(010) orthorhombic GeSc2SeTe3 surface (space group Imm2), 8.8 Å thin film by rev-vdW-DF2 → ionization potential 4.82 eV
monoclinic ZrTiSi4 (space group C2/m) by r2SCAN → formation energy -0.57 eV per atom
WMo3Se6Te2 (space group P3m1), neutral Te vacancy (site 2 of 2), 36-atom cell, from the pure elements by PBE+D3(BJ) → formation energy 2.30 eV
tetragonal ZrSiSe (zirconium silicon selenide) (space group P4/nmm), (100) surface plane, 7.2 Å thin film by r2SCAN → mean distance to the nearest neighbour 2.613 Å, distance between the film's outermost nuclei 6.008 Å, shortest distance between two atoms 2.448 Å
cubic MnPtSb (space group F-43m), neutral point defect Pt_Sb, supercell of 24 atoms by WC → density of states within about 0.4 eV of the Fermi level 0.401 states/eV per atom, spin polarisation near the Fermi level 11.78 %, net spin moment of the cell 32.53 μB, largest spin moment on one atom 3.965 μB
rhombohedral BiSbSe3 (space group R3m), point defect Pb_Sb, site fraction 1/7 by SCAN (remark: doubtful: it includes the strain energy of another functional's geometry) → substitution energy -0.28 eV
tetragonal Zr2AlAsTe2 (space group P-4m2), point defect Pb_Al, site fraction 1/4 by PBE → density of states within about 0.4 eV of the Fermi level 0.296 states/eV per atom
Sc3Sb5Te12, nanosheet by WC → computed band gap 0.67 eV
Pd4GeSi3 (space group Pm) by RPBE → density of states within about 0.4 eV of the Fermi level 0.263 states/eV per atom
beta-trisilicon tetranitride, point defect O_N (site 1 of 2), site fraction 1/16 by vdW-DF-cx (remark: doubtful) → net spin moment of the cell 0.099 μB, largest spin moment on one atom 0.009 μB
monoclinic HfZrO4 (hafnium zirconate) (space group P21/c), (001) surface plane, 8.0 Å thin film by PBEsol → mean distance to the nearest neighbour 2.012 Å, distance between the film's outermost nuclei 6.848 Å, shortest distance between two atoms 1.956 Å
Ta2MoCo (space group Fm-3m) by PBE → net magnetic moment 0.24 μB per atom